Simulation summary

Compound; Case; Method; Remark; Result
Ruddlesden-Popper Sr₅Ti₄O₁₃ with 2 Sr replaced by La and 2 Ti replaced by Al per 2 formula units; lowest-energy arrangement among those sampled, no residual stress, space group P-1, a ≤ b on the ideal RP lattice, single domain, 0 K, constant-strain conditions; r2SCAN+rVV10 with PBEsol's Born charges and ε∞; "this method missed its lab check; its symmetry isn't settled"; "relative permittivity εr in the a direction from the D–E chord between ±1 MV/cm 62.4; induced dipole moment per unit volume along a at 1 MV/cm 5.44 μC cm⁻²; dielectric energy density under a field of 1 MV/cm applied along a 2.65 J/cm³"
(In, F) co-substituted perovskite BaTiO₃ (1 In on Ti sites and 1 F on O sites per 8 formula units); lowest-energy configuration found, zero stress, space group P1, pseudocubic axes a ≤ b ≤ c, single-domain response at 0 K and constant strain; LDA; "the same calculation in r2SCAN+rVV10 missed its lab check; seems to include a switch that may be irreversible; the cell is polar, so this may be a frozen ferroelectric's response"; "relative permittivity εr in the a direction from the D–E chord between ±1 MV/cm 200; change in a-axis polarization from 0 to 1 MV/cm for the field polarity with the smaller response 4.80 μC cm⁻²; energy stored per unit volume at 1 MV/cm along a, in the less easily polarised sense 2.17 J/cm³; P_ind at 1 MV/cm along the more polarizable of +a and −a 30.52 μC cm⁻²; energy storage density at 1 MV/cm along the a axis, in the softer sense 3.61 J/cm³"
perovskite BaTiO₃ with 1 K on the Ba site and 1 Ta on the Ti site in 8 formula units; one quasi-random cell, stress-free, space group Cm, pseudocubic axes a ≤ b ≤ c, single domain at 0 K and fixed strain; PBEsol; "the same calculation in r2SCAN+rVV10 missed its lab check; the cell is polar, so this may be a frozen ferroelectric's response"; "ΔD/(ε0 ΔE) along b between E = ±1 MV/cm 62.0; induced polarization along b at 1 MV/cm (stiffer sense) 4.30 μC cm⁻²; b-axis energy storage density (ESD) at 1 MV/cm in the stiffer sense 2.05 J/cm³; b-axis polarization induced by a 1 MV/cm field of the softer polarity 6.50 μC cm⁻²; Wst (1 MV/cm, E ∥ b, softer sense) 3.63 J/cm³"
LaLuO₃ crystallized in a perovskite lattice; (110)-oriented film under -2% biaxial strain, Pnma phase, pseudocubic axes with a ≤ b, single domain, constant strain, T = 0 K; PBEsol; not checked against measurements; "effective out-of-plane k value over ±1 MV/cm 26.4; induced out-of-plane polarisation at a field of 1 MV/cm 2.25 μC cm⁻²; out-of-plane Wst at 1 MV/cm 1.13 J/cm³"